First-principles data

crystal & symmetry & method & result \\
\hline
GaSnTaO$_{6}$ & P2/c & r2SCAN+rVV10 & density 7.75 g/cm³; energy above competing phases 65 meV/atom; cohesive energy 5.97 eV/atom \\
Zr2CO6 & P-1 & r2SCAN+rVV10 & density 4.32 g/cm³ \\
Cu2B2O5 & C2/m & r2SCAN+U & density 3.64 g/cm³ \\
SrTi$_{3}$Au$_{5}$ & P2$_{1}$/m & r²SCAN & density 11.15 g/cm³; energy above competing phases 64 meV/atom; cohesive energy 4.18 eV/atom; states at Fermi level 0.61 per eV per atom \\
ScSb$_{3}$S$_{6}$ & P2$_{1}$/m & r2SCAN+rVV10 & density 4.00 g/cm³; energy above competing phases 42 meV/atom; cohesive energy 3.86 eV/atom \\
Cu$_{3}$WO$_{5}$ & Pma2 & r2SCAN+U & density 6.14 g/cm³; energy above competing phases 74 meV/atom; states at Fermi level 0.03 per eV per atom \\
HfMn$_{3}$Co$_{3}$Ni & R$\bar{3}$m & r²SCAN & density 9.31 g/cm³; energy above competing phases 26 meV/atom; cohesive energy 4.64 eV/atom; states at Fermi level 0.23 per eV per atom \\
Ti$_{4}$In$_{3}$B$_{2}$ & C2/m & r²SCAN & density 6.25 g/cm³; energy above competing phases 37 meV/atom; cohesive energy 4.78 eV/atom; states at Fermi level 0.36 per eV per atom \\